- α-cristobalite SiO2(101) with 4.9 single silanols per nm², band of the Si-O stretch of OH bonded to Hf and Si (mixed with the torsion of OH bonded to Si; 2 modes per cell) at the reacting site before the step Hf-O-H* + HfCl4 → Hf-O-HfCl3* + HCl (earlier: HfCl4 binds at O-H and loses Cl as HCl, then H2O replaces the grafted group's Cl with OH, releasing HCl (three times)), 1.6 nm² cell: r²SCAN+rVV10 (remark: not checked against measurements) IR band intensity per simulation cell (electric field along the surface normal) 20 km/mol
- adsorbate-free Si(111)-2×2 surface with adatoms, band of the Si-H stretch of SiH bonded to three Si (one mode per cell) at the reacting site after the step SiH2Cl2(g) → SiHCl2* + H* (at an adatom and the nearest rest atom (bare Si and bare Si)), 1.5 nm² cell: rev-vdW-DF2 (remark: not checked against measurements; the product may have lower forms) IR band intensity per simulation cell (electric field along the surface normal) 5.1 km/mol